DFT results

Calculations on a vacancy–Sc defect pair (Va_Si–Sc_Si) in 4H-SiC (kk configuration on Si sites, total magnetic moment 2 μ_B for q = -1 and 3 μ_B for q = -2, metastable configuration for q = -2) with HISS (remark: the same atoms are lower as another defect; the spin is unsure; a lower electronic state was found; the pair isn't bound at some charges; one vibration describes it poorly; such values missed their lab check) yield a Huang-Rhys parameter for charge state -1, from the relaxed geometry of charge state -2 of 4.5, an effective vibrational energy ħΩ of the charge -1 state along the -1/-2 configuration coordinate of 39 meV, a Huang-Rhys parameter for charge state -2, from the relaxed geometry of charge state -1 of 53 and an effective vibrational energy ħΩ of the charge -2 state along the -1/-2 configuration coordinate of 40 meV. Calculations on nitrogen interstitial in the subsurface region of ZrSi₂(021) (Si-terminated) (axes c < a < b, the most weakly bound atom of an adsorbed layer of 9.8 N atoms/nm² (6 per cell), with the others left on the surface, most stable site 2.58 to 5.16 Å deep) with RPBE on rescaled rev-vdW-DF2 geometries (remark: the same calculation in rev-vdW-DF2 missed its lab check on pure metals; the layer reconstructs the surface, and other reconstructions may be lower) yield an E_rel with respect to N_ads of 1.98 eV. Calculations on a Zn atom (bonded to 3 O and 1 H; to 4 O without the defect; 1.74 Å from the defect) at an O vacancy holding one H (charge +1; as H on metal; the missing O was bonded to 1 Ga and 3 Zn; nearest metals Zn at 1.7 Å, Zn at 2.1 Å, Ga at 2.7 Å, Zn at 2.7 Å and Ga at 3.5 Å) in amorphous InGaZnO_x (In/Ga/Zn molar ratio 1/3/6) with DFT-r2SCAN (remark: not checked against measurements; a learned potential made the glass; without the cell's charged background, about 0.2 eV higher per unit of positive charge; with the core hole its sign may differ) yield a Zn 1s XPS binding energy shift (initial-state approximation) referenced to the mean of all Zn sites in the defect-free film of 0.73 eV and a ΔEB(Zn 1s, initial state) with respect to the same site in the defect-free cell of 0.34 eV. Calculations on a Ga atom (bonded to 4 O at 1.82 to 1.89 Å) in amorphous In-Ga mixed oxide with a molar In-to-Ga ratio of 1:5 (non-defective cell, melt-quench realization 5) with r2SCAN with semicore states (remark: such values missed their lab check; a learned potential made the glass) yield a C_Q(⁷¹Ga) of -19.9 MHz.